DFT results

monoclinic K<sub>3</sub>Ca<sub>2</sub>BiO<sub>6</sub> [C2/m]; r²SCAN; nearest neighbours (Bi–O): 2.16 Å; nearest neighbours (Ca–O): 2.39 Å; nearest neighbours (K–O): 2.69 Å
rhombohedral Sc<sub>4</sub>Au<sub>2</sub>ZnGa [R-3m]; r²SCAN; states at Fermi level with spin-orbit coupling: 0.62 per eV per atom
monoclinic Li<sub>3</sub>NpSn<sub>2</sub>S<sub>6</sub> [C2/m], Sn-119 Moessbauer spectrometry; r²SCAN; isomer shift against CaSnO3 or SnO2 (Sn): 3.44 mm/s; quadrupole splitting (Sn): -0.08 mm/s; field gradient Vzz (Sn): 0.90 ×10²¹ V/m²; field gradient's asymmetry (Sn): 0.39
orthorhombic TlSrVO<sub>4</sub> [P2<sub>1</sub>2<sub>1</sub>2<sub>1</sub>]; r²SCAN; electrons per atom (filled shells, O 2p): 4.9; band centre from the valence band top (filled shells, O 2p): -2.22 eV